## orthorhombic HfO<sub>2</sub> [Pca2<sub>1</sub>, orthorhombic], Ta replacing Hf, total magnetization (μB): 0 for q = -3, 1 for q = -4
HSE06 + one-dimensional multiphonon theory results
remark: the repulsion is overstated; such values missed their lab check badly, and real capture can be far faster
direct multiphonon electron capture cross-section at 300 K, charge state -3: 2.1e-20 cm²
direct multiphonon electron capture cross-section at 150 K, charge state -3: 2.4e-22 cm²
direct multiphonon electron capture cross-section at 450 K, charge state -3: 1.8e-19 cm²
nonradiative electron capture coefficient at 300 K, direct multiphonon emission, for a center initially in charge state -3: 1.8e-13 cm³/s
E<sub>σ</sub> for electron capture near 300 K, initial charge state q = -3: 0.15 eV